Calculated properties

C8H12Cl4N4O2V2 (P-1), at 0.5 GPa
functional: r²SCAN+D3(BJ)
maximum first-shell bond length around chlorine: 2.398 angstrom
relative volume change: -4.679 %

Cl2 O1 Zn2 (Fddd, orthorhombic)
functional: HSE06
maximum first-shell bond length around chlorine: 2.438 angstrom